Calculated properties

[GGA-PBEsol] Ca4MgPdSi2 (I4/mcm): D_calc = 3.15 g/cm³, E_hull (compound itself excluded from the hull) = 41 meV atom⁻¹, electronic DOS g(EF) = 0.19 per eV per atom
[r²SCAN] O5 W3 (P-3m1, No. 164): D_calc = 10.53 g/cm³, E_hull (compound itself excluded from the hull) = 103 meV atom⁻¹, cohesive energy Ec = 6.63 eV/atom
[r²SCAN] Cs12 O3 P4 S8 Se5 (P1, No. 1): D_calc = 3.73 g/cm³, E_hull (compound itself excluded from the hull) = 26 meV atom⁻¹, cohesive energy Ec = 3.45 eV/atom
[r²SCAN] ZrN (P63/mmc), no spin: D_calc = 7.12 g/cm³, cohesive energy Ec = 7.05 eV/atom, electronic DOS g(EF) = 0.198 per eV per atom [lab value: ZrN (Fm-3m): density 7.32 g/cm³ (theoretical density); ZrN (NaCl type, Fm-3m): cohesive energy 7.25 eV per atom]
[r²SCAN] palladium dioxide (Pbcn, No. 60): magnetization M = 0.00 μB per atom
[r²SCAN] Be4 Ga2 Ge3 N10 Si1(10-1) slab (C2, No. 5): IP = 6.05 eV
[r²SCAN] Si2B11P (Cm), (010) surface: surface energy = 2.93 J/m2
[r²SCAN+U] B1 O4 W1 (I41/amd, No. 141): magnetization M = 0.00 μB per atom
[r²SCAN] AgAlI4 (I-4): D_calc = 4.31 g/cm³, E_hull (compound itself excluded from the hull) = -38 meV atom⁻¹, cohesive energy Ec = 2.57 eV/atom
[r²SCAN+DMFT at 600 K with a fixed double counting] Co1 Rh1 Sn1 V1 (F-43m, No. 216), double counting: fixed, bands: r2scan, kelvin: 600: percentage of magnetic-ion-derived states at the poorer edge of the DMFT gap Eg, reported as 0 if Eg is zero or set by a wide band = 0.00 %
[r²SCAN] F5 Nb1 O16 S4 Zr2 (P1, No. 1), nonmagnetic calculation: D_calc = 3.08 g/cm³, cohesive energy Ec = 5.11 eV/atom
[r²SCAN] Be1 Ge1 In2 Sb4 (I-4, No. 82): average volume per atom = 29.9 Å^3/atom
[r²SCAN+rVV10] Hf2 S5 (P-1, No. 2): enthalpy of formation = -1.52 eV/atom
[r²SCAN+rVV10] Au1 In1 Mg1 S2 (C2/m, No. 12): average volume per atom = 19.9 Å^3/atom
[r²SCAN+rVV10] Er1 H1 O1 Se1 (C2/m, No. 12): enthalpy of formation = -2.23 eV/atom
[GGA-PBEsol] W2MnB4 (Immm): bulk modulus B0 = 319 GPa